DFT results

The (11-20) surface of HgZn4Se2Te3 [R3m] (6.3 Å film) was studied in HISS, where its ionization energy equals 6.07 eV.

Within r2SCAN, the CaCoF4(001) surface [I4_1/a, #88] (d_slab = 10.9 Å) is found to have an ionization energy of 5.81 eV.

the CsLaTe2(11-20) surface [R-3m, #166] (d_slab = 14.1 Å) was studied in r2SCAN+D3(BJ)-ATM, where its ionization energy equals 4.34 eV.

Within r2SCAN+D3(BJ)-ATM, the CsTlCu2Cl4(100) surface [I222, #23] (d_slab = 14.7 Å) is found to have an ionization energy of 5.62 eV.